Calculated properties

Within rev-vdW-DF2, ZnMe2 adsorbed on bare TiN(100) (molecular adsorbate, areal density 0.86 nm⁻²) is found to have a shortest bond from adsorbate Zn to surface N of 2.13 Å.
ZnEt2 adsorbed on bare GaN(10-10) (molecular adsorbate, areal density 0.55 nm⁻²) was studied in r²SCAN+rVV10 (remark: at best metastable, as a reacted form is lower in r2SCAN+rVV10), where its shortest bond from adsorbate Zn to surface N equals 2.12 Å, its largest-magnitude change in Zn-C bond length on adsorption (signed) equals 0.079 Å, its largest-magnitude change in C-H bond length on adsorption (signed) equals 0.021 Å and its largest change in d(C–C) from the free to the adsorbed molecule equals -0.014 Å.